Computed values

With HISS, we obtain for HgCoC4N4Se4 (No. 82) a hole mass (harmonic mean over directions) of 3.860 m_e and a largest spin moment on one atom of 2.622 μB. Calculations on Ru3Ge (No. 225) with DFT (LDA) yield a density of states within about 0.2 eV of the Fermi level of 1.561 states/eV per atom, a mean Fermi velocity of 2.106 10⁵ m/s, a spin polarisation near the Fermi level of 7.28 % and a largest spin moment on one atom of 0.638 μB. With EAM (force field), we obtain for FeCoPd6 (P4/mmm) (at 7.5 GPa) a volume of 13.5 Å³/atom. With MACE-MPA-0 (machine-learned potential), we obtain for Co2FeNi6 (No. 12) a volume of 11.1 Å³/atom. Calculations on C6N6O3 (No. 14) (4 GPa) with rVV10 yield a lowest optical phonon at the zone centre (negative if imaginary) of 30.33 cm⁻¹. Calculations on RuIr (No. 164) (-3% equibiaxial strain in (0001), other strain components zero) with vdW-DF (remark: doubtful: the average over energy may be far from the value at the Fermi level itself, and can even change the other way) yield a density of states within about 0.2 eV of the Fermi level of 0.928 states/eV per atom. Calculations on Nb3MoSe2Te6 (No. 156) (-0.5% uniaxial deformation along [1-100]) with r2SCAN+rVV10 yield a volume of 25.5 Å³/atom. With CHGNet 0.3.0+D3(BJ) (machine-learned potential), we obtain for Cd3Hg2S5 (No. 44) (-0.75% (001) biaxial strain) an energy relative to the unstrained cell of 0.281 meV/atom and a mean in-plane stress, positive in tension of -0.228 GPa. With MACE-MPA-0 (machine-learned potential), we obtain for Na2GaI3 (No. 15) a volume of 35.9 Å³/atom. With BEEF-vdW, we obtain for CoNi5 (Cmmm) a density of states within about 0.2 eV of the Fermi level of 1.361 states/eV per atom, a spin polarisation near the Fermi level of -78.11 % and a largest spin moment on one atom of 1.722 μB. With DFT-HSE06, we obtain for NiPtAl2 (No. 123) a density of states within about 0.2 eV of the Fermi level of 0.271 states/eV per atom and a mean Fermi velocity of 9.863 10⁵ m/s. With PBEsol+D3(BJ), we obtain for HgCu5 (No. 189) a theoretical band gap of 0.00 eV.